{"formula": "CoSi", "sg": "P213", "case": "0.2 at.% excess Si", "xc": "RPBE + transition-state theory with r²SCAN vibrations", "remark": "the same calculation in r2SCAN missed its lab check on diffusion in compounds; a lower path may exist", "activation energy for net-transport (not tracer) diffusion of Co at 300 °C [eV]": 3.05, "log₁₀ of the Co diffusivity for net mass transport (not the tracer diffusivity) in cm²/s at 100 °C": -43.7, "log₁₀ of the Co diffusivity for net mass transport (not the tracer diffusivity) in cm²/s at 300 °C": -29.3, "log₁₀ of the Co diffusivity for net mass transport (not the tracer diffusivity) in cm²/s at 400 °C": -25.3}
{"formula": "CoSi2", "sg": "Fm-3m", "case": "stoichiometric crystal", "xc": "r²SCAN + transition-state theory with r²SCAN vibrations", "remark": "this method missed its lab check on diffusion in compounds; a lower path may exist", "activation energy for net-transport (not tracer) diffusion of Co at 300 °C [eV]": 3.31, "V_a of D_Co (net-transport diffusivity, not tracer) [atomic volumes]": 0.33}